Computed values

AlAgPdPt (space group P4mm), neutral palladium antisite on the aluminum site, 32-atom cell / r²SCAN (remark: doubtful: the result may have an error that comes from the set-up or the analysis) / mean outward displacement of first-shell atoms from the defect site 0.035 Å
Zn5ZrMg4 (space group P4/mmm), (110) surface plane, 6.8 Å film / r²SCAN (remark: doubtful) / density of states N(E) averaged over approximately EF ± 0.2 eV 0.499 states/eV per atom
Ta2NbW3 (space group Cmmm) / r²SCAN / heat of formation -0.08 eV/atom
Al9Ni2 (space group P2_1/c), mercury atom occupying an aluminum lattice site (site 5 of 5), 1 in 36 / DFT-LDA / density of states N(E) averaged over approximately EF ± 0.4 eV 0.323 states/eV per atom
PtB (space group R-3m), palladium atom occupying a platinum lattice site, 1 in 14 / r2SCAN+rVV10 / density of states N(E) averaged over approximately EF ± 0.4 eV 0.201 states/eV per atom
In4Ag (space group I4/m), (001) surface plane, 7.3 Å film / HISS / calculated band gap Eg 0.00 eV
Cu2PtY3Cd3 (space group P-62m) / MS-B86bl / density of states N(E) averaged over approximately EF ± 0.4 eV 0.760 states/eV per atom
Al3NiPtPdZr3 (space group P-6) / TPSS (remark: doubtful: it includes the strain energy of another functional's geometry) / Zr3Pt2NiAl3–Zr3Pd2NiAl3 mixing energy (P-62m endmembers as reference) -1.036 meV per atom
CdLiCsTe2 (space group I-4m2), (100) surface plane, 6.9 Å film / PET-OMat-S (machine-learned potential) / surface energy σ 0.32 J/m^2
ZrCaP (space group P4/nmm), (100) surface plane, 10.3 Å film / GGA-PBEsol / WF 3.42 eV
Zn5AgSc4 (space group P4/mmm), (110) surface plane, 4.6 Å film / r²SCAN / mean distance to the closest neighbouring atom 2.719 Å / film thickness t from the outermost nuclear positions 2.912 Å / closest atom–atom distance 2.582 Å
1T-VSe2, bismuth atom occupying a selenium lattice site, 1 in 18 / rVV10 / ΔE_sub 1.14 eV